Computed values

La4Ge3 [I-43d], neutral La vacancy, 28-atom cell by r2SCAN (remark: doubtful) => density of electronic states g(E) within roughly 0.4 eV on either side of the Fermi level 0.640 states/eV per atom